monoclinic Bi4Mg2Sr3 (C2/m) by r2SCAN -> enthalpy of formation -0.85 eV/atom
P4Te3 (R-3m) by rev-vdW-DF2 -> enthalpy of formation 0.18 eV/atom